Relaxed structures from a DFT study of perovskite BaTiO3 with 1 Si for Ti in 8 formula units; stress-free

They can include metastable forms, forms that only their symmetry keeps from distorting, and reference structures, such as a clean host or a free molecule. Many lattices were held, and may come from another functional. Learned potentials proposed many of the starting structures, and made any amorphous part.

A crystal, started in the perovskite structure (Ba8Ti7SiO24), relaxed in PBEsol with the lattice free:
{"group": "Cm", "cell": {"a": 11.129, "b": 11.12, "c": 8.112, "beta": 90.17}, "sites": [["Ba", "2a", 0.4923, 0.5, 0.9898], ["Ba", "2a", 0.4957, 0.5, 0.4995], ["Ba", "2a", 0.4968, 0, 0.4919], ["Ba", "2a", 0.4989, 0, 0.9982], ["Ba", "4b", 0.249, 0.2534, 0.994], ["Ba", "4b", 0.2492, 0.2507, 0.4958], ["O", "2a", 0.2423, 0.5, 0.5127], ["O", "2a", 0.2429, 0.5, 0.0189], ["O", "2a", 0.2445, 0, 0.0087], ["O", "2a", 0.2451, 0, 0.5134], ["O", "4b", 0.1184, 0.3735, 0.2564], ["O", "4b", 0.1187, 0.1252, 0.2547], ["O", "4b", 0.1188, 0.1272, 0.7562], ["O", "4b", 0.1245, 0.3829, 0.7508], ["O", "4b", 0.3566, 0.3845, 0.7514], ["O", "4b", 0.3689, 0.1248, 0.2534], ["O", "4b", 0.3704, 0.3745, 0.2563], ["O", "4b", 0.3706, 0.125, 0.7566], ["O", "4b", 0.4962, 0.2492, 0.514], ["O", "4b", 0.4963, 0.2497, 0.0064], ["Si", "2a", 0.2511, 0.5, 0.7229], ["Ti", "2a", 0.2488, 0, 0.2345], ["Ti", "2a", 0.2491, 0.5, 0.2418], ["Ti", "2a", 0.2497, 0, 0.7391], ["Ti", "4b", 0.0002, 0.2486, 0.2359], ["Ti", "4b", 0.0051, 0.2568, 0.7388]]}

A crystal, started in the perovskite structure (Ba8Ti7SiO24), relaxed in PBEsol with the lattice free:
{"group": "R3m", "cell": {"a": 11.204, "c": 13.764}, "sites": [["Ba", "3a", 0, 0, 0.0023], ["Ba", "3a", 0, 0, 0.4989], ["Ba", "9b", 0.0041, 0.5021, 0.0033], ["Ba", "9b", 0.167, 0.3341, 0.8379], ["O", "9b", 0.0808, 0.1616, 0.1663], ["O", "9b", 0.0843, 0.1687, 0.663], ["O", "9b", 0.1559, 0.0779, 0.3244], ["O", "9b", 0.1652, 0.0826, 0.8302], ["O", "18c", 0.084, 0.4142, 0.1639], ["O", "18c", 0.0846, 0.4168, 0.6647], ["Si", "3a", 0, 0, 0.2597], ["Ti", "3a", 0, 0, 0.7579], ["Ti", "9b", 0.001, 0.5005, 0.2584], ["Ti", "9b", 0.0058, 0.5029, 0.7596]]}

A crystal, started in the perovskite structure (Ba8Ti7SiO24), relaxed in r2SCAN+rVV10 with the lattice free:
{"group": "Cm", "cell": {"a": 11.574, "b": 11.463, "c": 7.825, "beta": 90.11}, "sites": [["Ba", "2a", 0.488, 0, 0.9959], ["Ba", "2a", 0.4897, 0.5, 0.4906], ["Ba", "2a", 0.4956, 0, 0.5087], ["Ba", "2a", 0.4982, 0.5, 0.0112], ["Ba", "4b", 0.2469, 0.2548, 0.4979], ["Ba", "4b", 0.247, 0.2464, 0.0054], ["O", "2a", 0.2535, 0, 0.9977], ["O", "2a", 0.2539, 0.5, 0.0326], ["O", "2a", 0.2561, 0.5, 0.448], ["O", "2a", 0.2564, 0, 0.502], ["O", "4b", 0.0077, 0.2521, 0.5032], ["O", "4b", 0.0082, 0.2518, 0.9941], ["O", "4b", 0.1274, 0.3823, 0.2417], ["O", "4b", 0.129, 0.1215, 0.7482], ["O", "4b", 0.1344, 0.1224, 0.2523], ["O", "4b", 0.1386, 0.3825, 0.7547], ["O", "4b", 0.3789, 0.3769, 0.7531], ["O", "4b", 0.3809, 0.1322, 0.7493], ["O", "4b", 0.3815, 0.1241, 0.2511], ["O", "4b", 0.3898, 0.3604, 0.2435], ["Si", "2a", 0.2103, 0.5, 0.2472], ["Ti", "2a", 0.2331, 0, 0.7493], ["Ti", "2a", 0.2407, 0, 0.2559], ["Ti", "2a", 0.2421, 0.5, 0.7819], ["Ti", "4b", 0.4865, 0.2541, 0.7527], ["Ti", "4b", 0.4906, 0.2446, 0.2522]]}

A crystal, started in the perovskite structure (Ba8Ti7SiO24), relaxed in LDA with the lattice free:
{"group": "R3m", "cell": {"a": 11.088, "c": 13.596}, "sites": [["Ba", "3a", 0, 0, 0.002], ["Ba", "3a", 0, 0, 0.4986], ["Ba", "9b", 0.0035, 0.5018, 0.0022], ["Ba", "9b", 0.1672, 0.3343, 0.8367], ["O", "9b", 0.0803, 0.1606, 0.1678], ["O", "9b", 0.084, 0.168, 0.6643], ["O", "9b", 0.157, 0.0785, 0.3264], ["O", "9b", 0.166, 0.083, 0.8314], ["O", "18c", 0.0837, 0.415, 0.165], ["O", "18c", 0.084, 0.417, 0.6657], ["Si", "3a", 0, 0, 0.2563], ["Ti", "3a", 0, 0, 0.7557], ["Ti", "9b", 0.0012, 0.5006, 0.2557], ["Ti", "9b", 0.0043, 0.5021, 0.7565]]}
